V_O^0 (site 1 of 2) in rhombohedral ordered GeHf0.5Ti0.5O3 (space group R3m) (40-atom simulation cell) was studied in HSE06, where its calculated max. energy gap near EF equals 1.954 eV and its calculated HOMO-LUMO energy gap ΔEHL equals 1.954 eV.
Ge_Si in monoclinic CaZrSi2O7 (space group C2) (1 of 6 replaced) was studied in PBEsol, where its calculated max. energy gap near EF equals 4.794 eV and its calculated HOMO-LUMO energy gap ΔEHL equals 4.794 eV.
Ti substituting for Ba in tetragonal BaO2 (space group I4/mmm) (1 in 8) was studied in AM05+U, where its calculated max. energy gap near EF equals 2.316 eV and its calculated HOMO-LUMO energy gap ΔEHL equals 2.316 eV.
I substituting for Br in Ba2P7Br (space group P21/m) (1 in 4) was studied in HLE17, where its calculated max. energy gap near EF equals 2.107 eV and its calculated HOMO-LUMO energy gap ΔEHL equals 2.107 eV.